Calculated properties

Within PET-OMat-S (machine-learned potential), CoPtGeSi [Pmc2$_1$, No. 26] is found to have a G$_{VRH}$ of 75.40 GPa, an E$_{VRH}$ of 196.7 GPa, a Voigt-Reuss-Hill Poisson ratio ν$_{VRH}$ of 0.304, a longitudinal sound speed in the polycrystalline material of 5.078 km s⁻¹, a transverse wave speed c$_T$ in a polycrystalline solid of 2.694 km s⁻¹ and a θ$_D$ from elastic constants of 370.4 K.
Within PET-OMAD-S (machine-learned potential), SnPd$_3$Te$_2$Se$_6$ [P1, No. 1] is found to have a G$_{VRH}$ of 24.57 GPa, an E$_{VRH}$ of 64.27 GPa, a Voigt-Reuss-Hill Poisson ratio ν$_{VRH}$ of 0.308, a longitudinal sound speed in the polycrystalline material of 3.436 km s⁻¹, a transverse wave speed c$_T$ in a polycrystalline solid of 1.811 km s⁻¹ and a θ$_D$ from elastic constants of 216.6 K.
Within SevenNet-l3i5 (machine-learned potential), YGeTaO$_6$ [P$\bar{3}$1c, No. 163] is found to have a G$_{VRH}$ of 68.16 GPa, an E$_{VRH}$ of 178.1 GPa, a single-crystal elastic constant C11 of 287.9 GPa, a single-crystal elastic constant C12 of 132.5 GPa, a single-crystal elastic constant C13 of 100.2 GPa and a single-crystal elastic constant C33 of 183.8 GPa.
InNiSb [F$\bar{4}$3m, No. 216] was studied in SevenNet-0 (machine-learned potential), where its G$_{VRH}$ equals 17.04 GPa, its E$_{VRH}$ equals 47.98 GPa, its single-crystal elastic constant C11 equals 121.1 GPa, its single-crystal elastic constant C12 equals 69.39 GPa, its single-crystal elastic constant C44 equals 12.82 GPa and its Voigt-Reuss-Hill Poisson ratio ν$_{VRH}$ equals 0.408.
RhCo$_3$Ni$_2$Cu$_6$ [I4/mmm, No. 139] was studied in MACE-MPA-0 (machine-learned potential), where its G$_{VRH}$ equals 65.61 GPa, its E$_{VRH}$ equals 173.3 GPa, its single-crystal elastic constant C11 equals 215.2 GPa, its single-crystal elastic constant C12 equals 155.1 GPa, its single-crystal elastic constant C13 equals 131.1 GPa and its single-crystal elastic constant C33 equals 191.6 GPa.
Within LDA, chalcopyrite ZnGeAs$_2$ [I$\bar{4}$2d, No. 122] (at 0.5 GPa) is found to have a G$_{VRH}$ of 42.30 GPa, an E$_{VRH}$ of 107.5 GPa, a single-crystal elastic constant C11 of 116.6 GPa, a single-crystal elastic constant C12 of 60.20 GPa and a single-crystal elastic constant C13 of 59.02 GPa.
C$_{23}$H$_{11}$F$_5$Te$_2$S$_2$ [P$\bar{1}$, No. 2] was studied in r2SCAN+D3(BJ), where its G$_{VRH}$ equals 4.05 GPa, its E$_{VRH}$ equals 10.72 GPa and its Voigt-Reuss-Hill Poisson ratio ν$_{VRH}$ equals 0.323.
Mo$_2$Co$_3$Si$_4$ [Imm2, No. 44] was studied in MACE-MPA-0 (machine-learned potential), where its G$_{VRH}$ equals 76.96 GPa, its E$_{VRH}$ equals 204.7 GPa, its Voigt-Reuss-Hill Poisson ratio ν$_{VRH}$ equals 0.330, its longitudinal sound speed in the polycrystalline material equals 6.920 km s⁻¹, its transverse wave speed c$_T$ in a polycrystalline solid equals 3.484 km s⁻¹ and its θ$_D$ from elastic constants equals 482.6 K.
Within SevenNet-l3i5 (machine-learned potential), Ta$_2$CoAl$_3$ [R$\bar{3}$m, No. 166] is found to have a G$_{VRH}$ of 76.59 GPa, an E$_{VRH}$ of 199.6 GPa, a single-crystal elastic constant C11 of 257.4 GPa, a single-crystal elastic constant C12 of 117.6 GPa, a single-crystal elastic constant C13 of 113.2 GPa and a single-crystal elastic constant C33 of 326.0 GPa.
Within Stillinger-Weber (force field), CdZn$_2$Se$_3$ [P3m1, No. 156] is found to have a G$_{VRH}$ of 29.71 GPa, an E$_{VRH}$ of 76.87 GPa, a single-crystal elastic constant C11 of 114.4 GPa, a single-crystal elastic constant C12 of 45.20 GPa, a single-crystal elastic constant C13 of 36.55 GPa and a single-crystal elastic constant C33 of 96.54 GPa.
Cs$_2$NaAgF$_6$ [Fm$\bar{3}$m, No. 225] was studied in LDA, where its G$_{VRH}$ equals 17.73 GPa, its E$_{VRH}$ equals 48.02 GPa, its single-crystal elastic constant C11 equals 70.98 GPa, its single-crystal elastic constant C12 equals 46.75 GPa, its single-crystal elastic constant C44 equals 22.89 GPa and its Voigt-Reuss-Hill Poisson ratio ν$_{VRH}$ equals 0.354.
Within SevenNet-0 (machine-learned potential), SrGeBr$_6$ [Fm$\bar{3}$m, No. 225] is found to have a G$_{VRH}$ of 7.80 GPa, an E$_{VRH}$ of 19.90 GPa, a single-crystal elastic constant C11 of 39.97 GPa, a single-crystal elastic constant C12 of 2.20 GPa, a single-crystal elastic constant C44 of 3.89 GPa and a Voigt-Reuss-Hill Poisson ratio ν$_{VRH}$ of 0.276.
Within HISS, MnWB [P4/mbm, No. 127] (remark: doubtful) is found to have a G$_{VRH}$ of 146.1 GPa, an E$_{VRH}$ of 351.1 GPa, a single-crystal elastic constant C11 of 502.5 GPa, a single-crystal elastic constant C12 of 130.8 GPa, a single-crystal elastic constant C13 of 54.30 GPa and a single-crystal elastic constant C33 of 335.2 GPa.
Within PBEsol, Ti$_4$C$_2$TeSe [P$\bar{6}$m2, No. 187] (on the lattice of Zr4C2TeSe) is found to have a G$_{VRH}$ of 53.01 GPa, an E$_{VRH}$ of 119.2 GPa, a single-crystal elastic constant C11 of 157.8 GPa, a single-crystal elastic constant C12 of 33.79 GPa, a single-crystal elastic constant C13 of 4.67 GPa and a single-crystal elastic constant C33 of 96.94 GPa.
Within PET-OMat-S (machine-learned potential), FePb$_4$ [P4/mcc, No. 124] is found to have a G$_{VRH}$ of 12.71 GPa, an E$_{VRH}$ of 33.15 GPa, a single-crystal elastic constant C11 of 37.29 GPa, a single-crystal elastic constant C12 of 13.70 GPa, a single-crystal elastic constant C13 of 25.19 GPa and a single-crystal elastic constant C33 of 76.75 GPa.
Within SevenNet-l3i5 (machine-learned potential), Ti$_3$Nb$_3$Ge$_4$ [Amm2, No. 38] is found to have a G$_{VRH}$ of 62.75 GPa, an E$_{VRH}$ of 164.0 GPa, a Voigt-Reuss-Hill Poisson ratio ν$_{VRH}$ of 0.306, a longitudinal sound speed in the polycrystalline material of 5.637 km s⁻¹, a transverse wave speed c$_T$ in a polycrystalline solid of 2.978 km s⁻¹ and a θ$_D$ from elastic constants of 387.5 K.